At the r2SCAN level, an In atom (with a share of the trapped electrons; neighbours O at 2.05, 2.21, 2.23, 2.26 and 2.39 Å; nearest metal In at 2.83 Å; 3.67 Å from the defect) at interstitial H (charge -1; as a hydroxyl; nearest metals Ga at 2.5 Å, In at 2.7 Å, Zn at 3.0 Å, In at 3.4 Å and In at 3.5 Å) in amorphous InGaZnO4 cooled from the melt at 270 K/ps (remark: not checked against measurements; a learned potential made the glass; it may ionize in a larger cell; metals trap two of the electrons, and in HSE06 such forms are almost never as stable as charge +1; without the cell's charged background, about 0.2 eV higher per unit of positive charge; with the core hole its sign may differ) shows an initial-state In 1s binding-energy shift (relative to its element's mean in the defect-free film) of -0.14 eV and an initial-state In 1s binding-energy shift (relative to the same atom without the defect) of -0.10 eV.